First-principles data

| compound | space group | system | functional | remark | result |
|---|---|---|---|---|---|
| InGaAlN3 (indium gallium aluminum nitride) | P3m1, #156 | - | LAK | doubtful | hole mass (harmonic mean over directions) 0.542 m_e |
| NaLaZr2O6 | P4/mmm | - | DFT-r2SCAN | doubtful | hole mass (harmonic mean over directions) 1.712 m_e |
| rutile GeO2 | P4_2/mnm, #136 | -3% biaxial strain in the (001) plane | RPBE | - | hole mass (harmonic mean over directions) 1.320 m_e; energy relative to the unstrained cell 16.20 meV/atom; mean in-plane stress, positive in tension -9.028 GPa |
| KBe2BO3F2 | R32, #155 | at 5 GPa | DFT-PBEsol | - | hole mass (harmonic mean over directions) 2.930 m_e |
| GaAl2N3 | Immm | +1.6% uniaxial strain along [100] | DFT-r2SCAN | - | hole mass (harmonic mean over directions) 0.709 m_e |
| WMo3S4Se4 | P3m1 | +2% biaxial strain in the (0001) plane, other dimensions held | r2SCAN+D3(BJ) | doubtful: the gap is so narrow that the bands may be inverted | hole mass (harmonic mean over directions) 0.844 m_e |
| BaO (barium oxide) | P4/nmm, #129 | on the lattice of PbO | DFT (LDA) | doubtful | hole mass (harmonic mean over directions) 1.457 m_e |
| ordered Zr0.5Hf0.5O2 | P2_12_12, #18 | - | DFT-PBE | doubtful | hole mass (harmonic mean over directions) 2.404 m_e |
| KLaSn2O6 (potassium lanthanum tin oxide) | I-42m, #121 | - | DFT-r2SCAN | doubtful | hole mass (harmonic mean over directions) 1.485 m_e |
| ordered BaHf0.5Zr0.5O3 | P4/mmm, #123 | - | DFT-r2SCAN | doubtful | hole mass (harmonic mean over directions) 1.280 m_e |
| MnTiO3-I | - | - | revTPSS | doubtful | hole mass (harmonic mean over directions) 3.134 m_e |
| Al2InGa3As6 | P31m | +1.6% biaxial strain in the (0001) plane | PBE+D3(BJ) | - | hole mass (harmonic mean over directions) 0.091 m_e |
| ordered ZnS0.5Se0.5 | P-4m2, #115 | +1% biaxial strain in the (001) plane | DFT-PBEsol | - | hole mass (harmonic mean over directions) 0.266 m_e |
| ordered Mg0.4Cd0.4Hg0.2Se | R3m, #160 | - | DFT-PBEsol | - | hole mass (harmonic mean over directions) 0.161 m_e |
| Hf2TiS6 (hafnium titanium sulfide) | P-3m1, #164 | - | optB88-vdW | - | hole mass (harmonic mean over directions) 0.595 m_e |
| ordered MoS0.5SeTe0.5 | Cm, #8 | - | r2SCAN+D3(BJ) | - | hole mass (harmonic mean over directions) 1.052 m_e |